Relaxed structures from a DFT study of Sb on Ge's site next to interstitial O in Ge (Fd-3m); at the measured lattice

They can include metastable forms, forms that only their symmetry keeps from distorting, and reference structures, such as a clean host or a free molecule. Many lattices were held, and may come from another functional. Learned potentials proposed many of the starting structures, and made any amorphous part.

A supercell with the defect (63 Ge, 1 O and 1 Sb atoms, charge +1), relaxed in r2SCAN:
65
Lattice="-11.3141 0.0001 0 -0.0001 11.3155 0 0 0 -11.3156" pbc="T T T"
Ge -4.979 0.683 -10.596
Ge -2.112 3.52 -10.624
Ge -7.75 3.568 -10.595
Ge -10.616 6.375 -10.602
Ge -4.936 6.374 -10.602
Ge -7.792 9.175 -10.623
Ge -2.225 9.123 -10.523
Ge -10.376 0.85 -10.385
Ge -6.367 2.121 -9.182
Ge -3.526 4.919 -9.227
Ge -9.193 4.963 -9.193
Ge -6.382 7.771 -9.21
Ge -0.707 7.769 -9.17
Ge -3.567 10.622 -9.156
Ge -0.7 2.164 -9.142
Ge -9.097 10.574 -9.099
Ge -2.116 0.71 -7.77
Ge -4.947 3.538 -7.787
Ge -2.108 6.288 -7.823
Ge -7.788 6.369 -7.776
Ge -10.629 9.211 -7.758
Ge -4.982 9.174 -7.786
Ge -7.733 0.704 -7.721
Ge -10.594 3.565 -7.747
Ge -3.577 7.658 -6.487
Ge -9.207 2.105 -6.356
Ge -3.517 2.144 -6.374
Ge -6.385 4.931 -6.376
Ge -9.204 7.79 -6.372
Ge -0.682 4.977 -6.346
Ge -6.328 10.611 -6.332
Ge -0.743 10.603 -6.341
Ge -2.181 9.045 -5.115
Ge -7.795 3.524 -4.954
Ge -2.121 3.575 -4.961
Ge -4.983 6.346 -4.966
Ge -7.787 9.198 -4.965
Ge -10.633 0.708 -4.936
Ge -4.939 0.749 -4.949
Ge -10.6 6.391 -4.925
Ge -3.734 10.32 -3.781
Ge -0.613 2.262 -3.568
Ge -6.426 7.737 -3.555
Ge -0.761 7.792 -3.565
Ge -9.168 10.645 -3.557
Ge -6.369 2.14 -3.529
Ge -9.165 4.975 -3.545
Ge -3.544 4.969 -3.547
O -2.334 10.836 -2.807
Ge -10.554 9.156 -2.215
Ge -7.773 0.723 -2.114
Ge -10.562 3.62 -2.107
Ge -4.969 3.57 -2.132
Ge -7.784 6.346 -2.117
Ge -2.132 6.372 -2.125
Ge -5.059 9.136 -2.139
Ge -1.919 1.029 -1.966
Ge -9.149 2.181 -0.716
Ge -3.613 2.16 -0.673
Ge -6.351 4.979 -0.699
Ge -0.716 4.975 -0.701
Ge -9.201 7.76 -0.726
Ge -3.572 7.783 -0.748
Ge -6.387 10.601 -0.711
Sb -0.565 10.667 -0.528

A supercell with the defect (63 Ge, 1 O and 1 Sb atoms, charge +1), relaxed in HSE06:
65
Lattice="-11.3141 0.0001 0 -0.0001 11.3155 0 0 0 -11.3156" pbc="T T T"
Ge -4.967 0.688 -10.605
Ge -2.109 3.54 -10.609
Ge -7.751 3.564 -10.598
Ge -10.61 6.372 -10.607
Ge -4.941 6.375 -10.606
Ge -7.783 9.186 -10.62
Ge -2.221 9.124 -10.533
Ge -10.382 0.852 -10.39
Ge -6.363 2.119 -9.19
Ge -3.533 4.932 -9.219
Ge -9.19 4.962 -9.194
Ge -6.376 7.776 -9.208
Ge -0.705 7.768 -9.18
Ge -3.561 10.623 -9.163
Ge -0.702 2.167 -9.141
Ge -9.099 10.579 -9.102
Ge -2.116 0.709 -7.773
Ge -4.948 3.535 -7.788
Ge -2.112 6.3 -7.82
Ge -7.783 6.368 -7.779
Ge -10.624 9.204 -7.767
Ge -4.975 9.179 -7.786
Ge -7.731 0.708 -7.724
Ge -10.593 3.566 -7.747
Ge -3.571 7.674 -6.476
Ge -9.196 2.115 -6.359
Ge -3.521 2.139 -6.374
Ge -6.377 4.935 -6.377
Ge -9.203 7.785 -6.375
Ge -0.734 10.603 -6.353
Ge -0.689 4.976 -6.35
Ge -6.333 10.608 -6.337
Ge -2.175 9.064 -5.103
Ge -4.947 0.745 -4.952
Ge -7.789 3.532 -4.951
Ge -2.123 3.569 -4.962
Ge -4.977 6.348 -4.965
Ge -7.788 9.192 -4.966
Ge -10.623 0.707 -4.948
Ge -10.606 6.389 -4.93
Ge -3.745 10.321 -3.77
Ge -0.619 2.243 -3.576
Ge -6.437 7.723 -3.558
Ge -0.759 7.793 -3.564
Ge -9.168 10.643 -3.56
Ge -6.366 2.14 -3.529
Ge -9.177 4.969 -3.545
Ge -3.54 4.967 -3.547
O -2.413 10.83 -2.718
Ge -10.548 9.154 -2.211
Ge -7.772 0.719 -2.117
Ge -10.569 3.604 -2.114
Ge -4.964 3.568 -2.131
Ge -7.795 6.34 -2.116
Ge -2.128 6.368 -2.125
Ge -5.071 9.117 -2.145
Ge -1.92 1.023 -1.956
Ge -3.572 7.78 -0.753
Ge -9.148 2.177 -0.72
Ge -3.597 2.18 -0.661
Ge -6.354 4.976 -0.704
Ge -0.708 4.971 -0.706
Ge -9.193 7.767 -0.719
Ge -6.378 10.603 -0.718
Sb -0.559 10.665 -0.531

A supercell with the defect (63 Ge, 1 O and 1 Sb atoms, charge +1), relaxed in PBEsol:
65
Lattice="-11.3141 0.0001 0 -0.0001 11.3155 0 0 0 -11.3156" pbc="T T T"
Ge -4.978 0.686 -10.59
Ge -2.115 3.513 -10.63
Ge -7.756 3.563 -10.6
Ge -10.612 6.373 -10.603
Ge -4.941 6.375 -10.6
Ge -7.79 9.177 -10.621
Ge -2.231 9.117 -10.531
Ge -10.369 0.856 -10.373
Ge -6.37 2.124 -9.183
Ge -3.53 4.916 -9.235
Ge -9.191 4.96 -9.193
Ge -6.38 7.775 -9.205
Ge -0.706 7.772 -9.179
Ge -3.564 10.619 -9.158
Ge -0.705 2.166 -9.14
Ge -9.092 10.57 -9.092
Ge -2.116 0.705 -7.771
Ge -4.952 3.541 -7.787
Ge -2.107 6.284 -7.833
Ge -7.785 6.365 -7.775
Ge -10.631 9.206 -7.76
Ge -4.981 9.178 -7.782
Ge -7.726 0.704 -7.713
Ge -10.597 3.567 -7.747
Ge -3.577 7.654 -6.495
Ge -9.203 2.112 -6.361
Ge -3.521 2.142 -6.381
Ge -6.377 4.939 -6.37
Ge -9.204 7.785 -6.374
Ge -0.683 4.98 -6.347
Ge -6.319 10.612 -6.319
Ge -0.739 10.603 -6.342
Ge -2.182 9.044 -5.117
Ge -7.795 3.53 -4.955
Ge -2.127 3.575 -4.969
Ge -4.978 6.355 -4.956
Ge -7.791 9.196 -4.965
Ge -10.628 0.712 -4.943
Ge -4.935 0.757 -4.938
Ge -10.605 6.394 -4.921
Ge -3.732 10.32 -3.774
Ge -0.613 2.266 -3.581
Ge -6.43 7.741 -3.552
Ge -0.766 7.795 -3.561
Ge -9.17 10.647 -3.558
Ge -6.373 2.144 -3.526
Ge -9.167 4.976 -3.546
Ge -3.542 4.968 -3.546
O -2.309 10.809 -2.801
Ge -10.557 9.159 -2.214
Ge -7.775 0.719 -2.114
Ge -10.564 3.618 -2.112
Ge -4.973 3.573 -2.131
Ge -7.789 6.348 -2.115
Ge -2.129 6.364 -2.122
Ge -5.064 9.138 -2.134
Ge -1.915 1.027 -1.974
Ge -3.577 7.776 -0.754
Ge -9.156 2.177 -0.723
Ge -3.618 2.155 -0.68
Ge -6.356 4.98 -0.697
Ge -0.711 4.971 -0.699
Ge -9.201 7.766 -0.725
Ge -6.385 10.606 -0.705
Sb -0.564 10.67 -0.52

A supercell with the defect (63 Ge, 1 O and 1 Sb atoms, charge +1), relaxed in RPBE:
65
Lattice="-11.3141 0.0001 0 -0.0001 11.3155 0 0 0 -11.3156" pbc="T T T"
Ge -4.979 0.683 -10.587
Ge -2.119 3.504 -10.641
Ge -7.755 3.564 -10.601
Ge -10.612 6.373 -10.602
Ge -4.936 6.382 -10.599
Ge -7.794 9.175 -10.625
Ge -2.229 9.12 -10.535
Ge -10.356 0.867 -10.36
Ge -6.373 2.123 -9.182
Ge -3.53 4.91 -9.242
Ge -9.191 4.96 -9.193
Ge -6.383 7.778 -9.206
Ge -0.707 7.773 -9.181
Ge -3.563 10.618 -9.156
Ge -0.708 2.171 -9.14
Ge -9.086 10.566 -9.085
Ge -2.114 0.705 -7.774
Ge -4.953 3.543 -7.79
Ge -2.103 6.277 -7.842
Ge -7.785 6.366 -7.776
Ge -10.634 9.209 -7.761
Ge -4.984 9.181 -7.781
Ge -7.718 0.701 -7.706
Ge -10.597 3.57 -7.744
Ge -3.585 7.64 -6.508
Ge -9.207 2.105 -6.363
Ge -3.518 2.146 -6.386
Ge -6.379 4.937 -6.369
Ge -9.204 7.788 -6.376
Ge -0.68 4.986 -6.342
Ge -6.308 10.617 -6.305
Ge -0.743 10.601 -6.34
Ge -2.19 9.034 -5.132
Ge -7.799 3.527 -4.959
Ge -2.128 3.578 -4.971
Ge -4.981 6.354 -4.955
Ge -7.791 9.199 -4.966
Ge -10.631 0.708 -4.942
Ge -4.923 0.772 -4.929
Ge -10.603 6.403 -4.917
Ge -3.73 10.319 -3.778
Ge -0.618 2.263 -3.583
Ge -6.434 7.741 -3.552
Ge -0.772 7.802 -3.562
Ge -9.172 10.646 -3.556
Ge -6.377 2.148 -3.524
Ge -9.168 4.976 -3.548
Ge -3.542 4.967 -3.546
O -2.287 10.779 -2.794
Ge -10.564 9.165 -2.21
Ge -7.775 0.72 -2.114
Ge -10.569 3.62 -2.114
Ge -4.974 3.576 -2.131
Ge -7.789 6.346 -2.113
Ge -2.128 6.365 -2.124
Ge -5.067 9.142 -2.134
Ge -1.912 1.019 -1.97
Ge -3.576 7.781 -0.76
Ge -3.626 2.143 -0.687
Ge -9.157 2.181 -0.726
Ge -6.352 4.985 -0.693
Ge -0.714 4.971 -0.698
Ge -9.207 7.765 -0.728
Ge -6.388 10.607 -0.703
Sb -0.551 10.677 -0.502
